crystal	symmetry	theory	result
RbHI3	C2/m	r2SCAN+rVV10	mean atoms-in-molecules (AIM) basin volume for Rb 30.0 Å^3; mean atoms-in-molecules (AIM) basin volume for H 6.4 Å^3; mean atoms-in-molecules (AIM) basin volume for I 52.9 Å^3
Ni2Pt	Pnma	r2SCAN meta-GGA	magnetization 0.61 T; spin polarization at EF -57 %
HfRhCu4	F-43m, no. 216	r2SCAN meta-GGA	first-neighbor distance r(Cu–Cu) 2.39 angstrom; Hf–Cu nearest-neighbor distance 2.82 angstrom; Rh–Cu nearest-neighbor distance 2.82 angstrom
NbW2Mo	F-43m	r2SCAN meta-GGA	density of states at the Fermi energy including spin-orbit interaction 0.45 per eV per atom
BiScIn2O6	R3, no. 146	r2SCAN meta-GGA	mean Bader effective charge QB of Bi 1.94 e; mean Bader effective charge QB of Sc 2.12 e; mean Bader effective charge QB of In 1.94 e; mean Bader effective charge QB of O -1.32 e
C12H15ClN4O3	P-1, no. 2	r2SCAN+rVV10	E above hull 206 meV atom⁻¹; cohesive energy per atom 4.75 eV per atom; crystal density 1.53 g/cm^3
In3Bi	I4/mmm	r2SCAN+rVV10	orbital-resolved DOS at EF for In 5s (eV⁻¹ per In atom) 0.13; orbital-resolved DOS at EF for In 5p (eV⁻¹ per In atom) 0.27; orbital-resolved DOS at EF for Bi 6s (eV⁻¹ per Bi atom) 0.049; orbital-resolved DOS at EF for Bi 6p (eV⁻¹ per Bi atom) 0.42
NaMnBi	P4/nmm, no. 129	r2SCAN+rVV10	E(VB) − E(VB−1) in the spin channel of the valence-band maximum 0.00 eV
Ti2PtAl	P4/mmm	r2SCAN meta-GGA	magnetic moment 0.0 μ_B/atom
Ba2YInO5	Cmc2_1, no. 36	r2SCAN meta-GGA	hole eff. mass (c direction) 4.4 m_0; mh* (∥ a) 6.7 m_0; hole mass along the b-axis 12 m_0
TlAgSrF6	P4_2nm, no. 102	r2SCAN meta-GGA	ΔE(VB1–VB2) 0.00 eV
Ti3IrGa2	C2/c	r2SCAN meta-GGA	EFG Vzz (Ga) 6.54 ×10²¹ V/m²; asymmetry parameter η of the Ga EFG tensor 0.56; modulus of the gallium nuclear quadrupole coupling e²Qq/h 27.1 MHz; highest NQR transition frequency for Ga 14.2 MHz
ZrNi6Si4	P-6m2, no. 187	r2SCAN meta-GGA	K0 204 GPa
Cs3VCl6·4H2O	Immm, no. 71	r2SCAN+U	hole mass along the b-axis 8.4 m_0; mh* (∥ a) 25 m_0
TlCuThTe3	Cmcm, no. 63	r2SCAN+rVV10	thorium 5f occupation number per atom 0.6; barycentre of the filled part of the Th 5f band referenced to the valence band edge Ev -1.20 eV; tellurium 5s occupation number per atom 1.7; barycentre of the filled part of the Te 5s band referenced to the valence band edge Ev -10.62 eV; tellurium 5p occupation number per atom 4.4; barycentre of the filled part of the Te 5p band referenced to the valence band edge Ev -2.16 eV
La3IrSi2	Pnma, no. 62	r2SCAN meta-GGA	Ir–Si nearest-neighbor distance 2.56 angstrom; La–Ir nearest-neighbor distance 2.90 angstrom; La–Si nearest-neighbor distance 3.03 angstrom
Bi2MgVO6	P2_1/c, no. 14	r2SCAN+U	bismuth 6s occupation number per atom 1.8; barycentre of the filled part of the Bi 6s band referenced to the valence band edge Ev -9.09 eV; bismuth 6p occupation number per atom 1.3; barycentre of the filled part of the Bi 6p band referenced to the valence band edge Ev -4.67 eV; vanadium 3d occupation number per atom 2.9; barycentre of the filled part of the V 3d band referenced to the valence band edge Ev -3.35 eV
NiCo2S4	Fd-3m, no. 227	r2SCAN meta-GGA	mean atoms-in-molecules (AIM) basin volume for Ni 12.3 Å^3; mean atoms-in-molecules (AIM) basin volume for Co 8.9 Å^3; mean atoms-in-molecules (AIM) basin volume for S 17.6 Å^3
Dy4Rh7Ge6	Im-3m, no. 229	r2SCAN meta-GGA	ε1 at 633 nm 6.3; imaginary part of the dielectric constant at a wavelength of 633 nm 29
Na4UHf3S8	R-3m, no. 166	r2SCAN meta-GGA	absolute value of the spin moment μS at the U site (SOC included) 2.08 μB
C12H30N4O4	P-1, no. 2	r2SCAN+rVV10	mean atoms-in-molecules (AIM) basin volume for C 7.3 Å^3; mean atoms-in-molecules (AIM) basin volume for H 5.3 Å^3; mean atoms-in-molecules (AIM) basin volume for O 16.0 Å^3; mean atoms-in-molecules (AIM) basin volume for N 16.7 Å^3
C4H8Cl2CoO2	C2/c, no. 15	r2SCAN+rVV10	electron effective mass along the c axis 7.1 m_0
K3CoH6	Pnma, no. 62	HSE06 hybrid DFT	calculated E_gap 4.3 eV
MgZrTi	Cmcm, no. 63	r2SCAN meta-GGA	stiffness coefficient c11 91.5 GPa; stiffness coefficient c12 42.4 GPa; stiffness coefficient c13 81.2 GPa; stiffness coefficient c22 107 GPa; stiffness coefficient c23 42.6 GPa; stiffness coefficient c33 89.6 GPa